Simulation summary

When Nb2AsP (Pc) (-0.75% uniaxial strain along [001]) is calculated with PBEsol, the energy relative to the unstrained cell is 0.617 meV/atom and the uniaxial stress, positive in tension is -1.540 GPa. We ran MACE-MPA-0+D3(BJ) (machine-learned potential) on a 2D sheet of NiIBr (biaxial in-plane strain ε = +4%) and found that its energy relative to the unstrained cell is 20.45 meV/atom and its mean in-plane stress, positive in tension is 1.819 N/m. We ran PET-OMat-S+D3(BJ) (machine-learned potential) on W4SeS7 (Cm) (-3.6% biaxial strain in the (100) plane) and found that its energy relative to the unstrained cell is 41.70 meV/atom and its mean in-plane stress, positive in tension is -11.04 GPa. When a 2D sheet of W3S4Se2 (uniaxial strain of +3% parallel to the shortest primitive vector, no Poisson relaxation) is calculated with GFN1-xTB (tight binding), the energy relative to the unstrained cell is 8.901 meV/atom and the uniaxial stress, positive in tension is 3.021 N/m. When In3GaSbAs3 (R3m) (-0.5% biaxial strain in the (0001) plane) is calculated with MACE-MPA-0 (machine-learned potential), the energy relative to the unstrained cell is 0.475 meV/atom and the mean in-plane stress, positive in tension is -0.514 GPa. We ran PBE on Pt2GeSi (Pmc21) (-2% biaxial strain in the (001) plane) and found that its energy relative to the unstrained cell is 9.090 meV/atom and its mean in-plane stress, positive in tension is -4.484 GPa. We ran PET-OMat-S (machine-learned potential) on RbZn4As3 (P4/mmm) (+0.75% biaxial strain in the (001) plane) and found that its energy relative to the unstrained cell is 0.626 meV/atom and its mean in-plane stress, positive in tension is 0.578 GPa. When orthorhombic ordered Mo0.5W0.5O3 (#38) (biaxial ε∥ = +1.6%, (001) plane) is calculated with LDA (remark: doubtful: it includes the strain energy of another functional's geometry), the energy relative to the unstrained cell is 10.05 meV/atom. We ran PET-OMat-S (machine-learned potential) on TiHf2O6 (C222) (+2.4% shear strain between [100] and [010]) and found that its energy relative to the unstrained cell is 0.707 meV/atom and its shear stress is 0.398 GPa. When monoclinic ordered SnS1.25Se0.75 (#8) ((001) biaxial strain, ε∥ = -3%, ε⊥ = 0) is calculated with PBEsol, the energy relative to the unstrained cell is 15.00 meV/atom and the mean in-plane stress, positive in tension is -3.473 GPa. When hexagonal TaVN2 (#174) (biaxial ε∥ = +1%, (0001) plane) is calculated with PET-OMAD-S (machine-learned potential), the energy relative to the unstrained cell is 4.128 meV/atom and the mean in-plane stress, positive in tension is 6.331 GPa. When trigonal Ge3Si2C (#156) (biaxial ε∥ = +2%, (11-20) plane) is calculated with PET-OMat-S (machine-learned potential), the energy relative to the unstrained cell is 8.231 meV/atom and the mean in-plane stress, positive in tension is 3.432 GPa. We ran PBEsol on orthorhombic ordered W0.75Mo0.25O3 (#25) (under uniaxial strain of -1.5% in the [010] direction) and found that its energy relative to the unstrained cell is 2.148 meV/atom and its uniaxial stress, positive in tension is -3.275 GPa. We ran PBE on orthorhombic CuGaSSe (#25) (biaxial ε∥ = -1%, (001) plane) and found that its energy relative to the unstrained cell is 1.197 meV/atom and its mean in-plane stress, positive in tension is -0.880 GPa. We ran PET-OMat-S (machine-learned potential) on rhombohedral BaYbPBr (#160) (under uniaxial strain of -3.6% in the [0001] direction) (remark: doubtful: it relaxed to a cell whose proportions differ from the given one's by over 8%) and found that its energy relative to the unstrained cell is 3.448 meV/atom and its uniaxial stress, positive in tension is -1.085 GPa. We ran PET-OMat-S (machine-learned potential) on CrVO3 (R3c) (+0.5% biaxial strain in the (0001) plane) and found that its energy relative to the unstrained cell is 0.543 meV/atom and its mean in-plane stress, positive in tension is 1.655 GPa. We ran GFN1-xTB (tight binding) on hexagonal InN (biaxial ε∥ = -0.8%, (0001) plane) and found that its energy relative to the unstrained cell is 0.927 meV/atom and its mean in-plane stress, positive in tension is -1.062 GPa. We ran PBEsol on Na6S5O (P31m) (-1% biaxial strain in the (0001) plane) and found that its energy relative to the unstrained cell is 0.978 meV/atom and its mean in-plane stress, positive in tension is -0.687 GPa. We ran PET-MAD-S 1.6 (machine-learned potential) on monoclinic ordered Sn0.5Ge0.25Si0.25O2 (#10) (biaxial ε∥ = +2.25%, (001) plane) and found that its energy relative to the unstrained cell is 11.57 meV/atom and its mean in-plane stress, positive in tension is 7.907 GPa. We ran Stillinger-Weber (force field) on monoclinic ordered Cd0.75Zn0.25Se (#8) (biaxial ε∥ = +1%, (010) plane) and found that its energy relative to the unstrained cell is 1.840 meV/atom and its mean in-plane stress, positive in tension is 1.113 GPa. We ran PBE on hexagonal HfTaFe4 (#186) (biaxial ε∥ = -1.5%, (0001) plane) (remark: doubtful) and found that its energy relative to the unstrained cell is 5.375 meV/atom. When trigonal Pb3Ge13 (#156) (sheared by +0.75% between the [1-100] and [0001] axes) is calculated with MACE-MPA-0 (machine-learned potential), the energy relative to the unstrained cell is 0.097 meV/atom and the shear stress is 0.154 GPa. When rhombohedral PtAu (#166) ((0001) biaxial strain, ε∥ = +1.6%, ε⊥ = 0) is calculated with PET-OMAD-S (machine-learned potential), the energy relative to the unstrained cell is 12.10 meV/atom and the mean in-plane stress, positive in tension is 7.188 GPa. We ran PBE on 2H-Ge (under uniaxial strain of +2% in the [11-20] direction) and found that its energy relative to the unstrained cell is 2.843 meV/atom and its uniaxial stress, positive in tension is 2.121 GPa. We ran MACE-MPA-0 (machine-learned potential) on LuNi4P2 (P42/mnm) (+0.75% biaxial strain in the (100) plane) and found that its energy relative to the unstrained cell is 1.094 meV/atom and its mean in-plane stress, positive in tension is 1.825 GPa. We ran rigid-ion Morse (force field) on Mg4ZnO5 (R-3m) (-1% uniaxial strain along [0001]) and found that its energy relative to the unstrained cell is 0.774 meV/atom and its uniaxial stress, positive in tension is -2.644 GPa. We ran SevenNet-0 (machine-learned potential) on rhombohedral CrZrCN (#160) ((0001) biaxial strain, ε∥ = -1.5%, ε⊥ = 0) (remark: not the ground state) and found that its energy relative to the unstrained cell is 7.234 meV/atom and its mean in-plane stress, positive in tension is -7.230 GPa. We ran PET-OMat-S (machine-learned potential) on FeB (Pnma) (-1% biaxial strain in the (010) plane) and found that its energy relative to the unstrained cell is 2.180 meV/atom and its mean in-plane stress, positive in tension is -4.239 GPa. When rhombohedral CsLaNF (#160) (under uniaxial strain of -3% in the [11-20] direction) is calculated with CHGNet 0.3.0 (machine-learned potential), the energy relative to the unstrained cell is 4.125 meV/atom and the uniaxial stress, positive in tension is -2.150 GPa. We ran PBEsol on orthorhombic NaIO2F2 (#63) (biaxial ε∥ = +1.2%, (010) plane) and found that its energy relative to the unstrained cell is 0.730 meV/atom and its mean in-plane stress, positive in tension is 1.026 GPa. We ran PBE+D3(BJ) on trigonal Sn2PtS5Se (#156) (under uniaxial strain of +0.5% in the [0001] direction) and found that its energy relative to the unstrained cell is -0.012 meV/atom and its uniaxial stress, positive in tension is 0.133 GPa. We ran r2SCAN+D3(BJ) on triclinic ordered Sb2Se0.5Te2.5 (#1) (biaxial ε∥ = +0.5%, (010) plane) and found that its energy relative to the unstrained cell is 0.243 meV/atom and its mean in-plane stress, positive in tension is 0.269 GPa.